First-principles data

* tetragonal Y3PdAg2 (P4/mmm, tetragonal): HSEsol D(E) averaged from about 0.2 eV below to about 0.2 eV above EF 0.645 states/eV per atom
* CaPdAuAg (I-4m2): r²SCAN+D3(BJ)+SOC D(E) averaged from about 0.2 eV below to about 0.2 eV above EF 0.251 states/eV per atom, average Fermi velocity 8.897 10⁵ m/s
* MoRu2Al, (110) thin film, approximately 8 Å thick, with Co on the outermost Ru sites: DFT-r2SCAN D(E) averaged from about 0.2 eV below to about 0.2 eV above EF 0.709 states/eV per atom, spin polarization around the Fermi energy -28.95 %, maximum atom-resolved spin moment 1.513 μ_B
* Ta2NbSiC4 (P3m1): DFT-PBEsol D(E) averaged from about 0.2 eV below to about 0.2 eV above EF 0.467 states/eV per atom, VRH shear modulus G 76.44 GPa, E_Hill 204.9 GPa, C11 331.9 GPa, C12 135.2 GPa, C13 153.9 GPa
* tetragonal Zr4CoNi (100) (I422, tetragonal), 9.5 Å thin film: DFT-HSE06 D(E) averaged from about 0.2 eV below to about 0.2 eV above EF 0.654 states/eV per atom
* cubic Ra2SrPtO6 (110) (Fm-3m, cubic), 9.1 Å thin film: DFT-r2SCAN D(E) averaged from about 0.2 eV below to about 0.2 eV above EF 0.986 states/eV per atom
* tetragonal RuRh2Pt (100) (I4/mmm, tetragonal), 9.5 Å thin film: r²SCAN+SOC D(E) averaged from about 0.2 eV below to about 0.2 eV above EF 1.298 states/eV per atom
* ScTiGe4, (010) film, about 9 Å thick (on the ordered crystal's own axes), with Lu for the outermost Sc: DFT-r2SCAN D(E) averaged from about 0.2 eV below to about 0.2 eV above EF 0.532 states/eV per atom
* tetragonal NaAlSi (P4/nmm, tetragonal): WC D(E) averaged from about 0.2 eV below to about 0.2 eV above EF 0.141 states/eV per atom
* orthorhombic Zr3S (010) (Cmcm, orthorhombic), 15.0 Å thin film: r²SCAN+SOC D(E) averaged from about 0.2 eV below to about 0.2 eV above EF 0.911 states/eV per atom
* tetragonal HfTiNbSn (110) (P4mm, tetragonal), 9.9 Å thin film: DFT-PBEsol D(E) averaged from about 0.2 eV below to about 0.2 eV above EF 0.964 states/eV per atom
* tetragonal TaWGe2Si2 (110) (P4/mmm, tetragonal), 11.6 Å thin film: optPBE-vdW (remark: doubtful) D(E) averaged from about 0.2 eV below to about 0.2 eV above EF 0.586 states/eV per atom
* orthorhombic CuZn3Ga (100) (Cmcm, orthorhombic), 6.4 Å thin film: r²SCAN+D3(BJ)-ATM (remark: doubtful) D(E) averaged from about 0.2 eV below to about 0.2 eV above EF 0.367 states/eV per atom
* tetragonal BaMgAg (P4/nmm, tetragonal): DFT-r2SCAN D(E) averaged from about 0.2 eV below to about 0.2 eV above EF 0.873 states/eV per atom
* PdCuZnAl, (110) thin film, approximately 11 Å thick, with Ga on the outermost Al sites: DFT-r2SCAN (remark: doubtful) D(E) averaged from about 0.2 eV below to about 0.2 eV above EF 0.294 states/eV per atom
* hexagonal Sr6RhGa2 (10-10) (P-62m, hexagonal), 7.6 Å thin film: DFT-PBEsol D(E) averaged from about 0.2 eV below to about 0.2 eV above EF 0.859 states/eV per atom
* trigonal PdNi2Au3Sn6 (10-10) (P-3m1, trigonal), 3.6 Å thin film: DFT-HSE06 D(E) averaged from about 0.2 eV below to about 0.2 eV above EF 0.459 states/eV per atom
* orthorhombic Pt5AgZn6 (010) (Cmmm, orthorhombic), 18.0 Å thin film: DFT-HSE06 D(E) averaged from about 0.2 eV below to about 0.2 eV above EF 0.228 states/eV per atom
* MoRu2Ni, (100) thin film, ~8 Å thick ({11-20} of the parent hexagonal lattice), outermost Ni replaced by Cu: HSEsol D(E) averaged from about 0.2 eV below to about 0.2 eV above EF 0.735 states/eV per atom
* orthorhombic TiV3 (Cmcm, orthorhombic): DFT-HSE06 D(E) averaged from about 0.2 eV below to about 0.2 eV above EF 1.077 states/eV per atom
* rhombohedral TaW2Mo2 (0001) (R-3m, rhombohedral), 13.7 Å thin film: HISS D(E) averaged from about 0.2 eV below to about 0.2 eV above EF 0.487 states/eV per atom
* BaHfAs2 (P63/mmc): DFT (LDA) D(E) averaged from about 0.2 eV below to about 0.2 eV above EF 0.200 states/eV per atom
* Rh4Pt (I4/m): DFT-PBEsol D(E) averaged from about 0.2 eV below to about 0.2 eV above EF 1.410 states/eV per atom, VRH shear modulus G 160.8 GPa, E_Hill 408.3 GPa, C11 484.4 GPa, C12 186.9 GPa, C13 214.5 GPa
* rhombohedral Ru5Rh (10-10) (R32, rhombohedral), 8.1 Å thin film: vdW-DF-C09 D(E) averaged from about 0.2 eV below to about 0.2 eV above EF 1.489 states/eV per atom
* orthorhombic SnSi3C2Ge2 (Fmm2, orthorhombic): DFT-r2SCAN D(E) averaged from about 0.2 eV below to about 0.2 eV above EF 0.235 states/eV per atom
* rhombohedral Y4Ir2Pd (10-11) (R-3m, rhombohedral), 12.3 Å thin film: DFT-HSE06 D(E) averaged from about 0.2 eV below to about 0.2 eV above EF 0.567 states/eV per atom
* Sc2HfIr3 (P4/mmm), (110) surface, 8.8 Å film: vdW-DF3-opt2 (remark: doubtful) D(E) averaged from about 0.2 eV below to about 0.2 eV above EF 0.696 states/eV per atom
* Hf5Ru4Ni (P4/mmm), (110) surface, 4.5 Å film: DFT-r2SCAN (remark: doubtful) D(E) averaged from about 0.2 eV below to about 0.2 eV above EF 0.553 states/eV per atom
* monoclinic Sr3Au4Cu2 (001) (C2/m, monoclinic), 8.4 Å thin film: HSE12s (remark: doubtful) D(E) averaged from about 0.2 eV below to about 0.2 eV above EF 0.330 states/eV per atom
* orthorhombic TiSiGe (010) (Fdd2, orthorhombic), 4.3 Å thin film: WC D(E) averaged from about 0.2 eV below to about 0.2 eV above EF 0.762 states/eV per atom
* cubic NbMnCoGa (110) (F-43m, cubic), 8.3 Å thin film: DFT-PBEsol D(E) averaged from about 0.2 eV below to about 0.2 eV above EF 0.763 states/eV per atom, spin polarization around the Fermi energy -27.08 %, maximum atom-resolved spin moment 3.116 μ_B
* MgSc3Zn, (010) thin film, t_film ≈ 10 Å, surface ∥ parent {001}_tet, Li replacing the outermost Sc: DFT-HSE06 D(E) averaged from about 0.2 eV below to about 0.2 eV above EF 0.531 states/eV per atom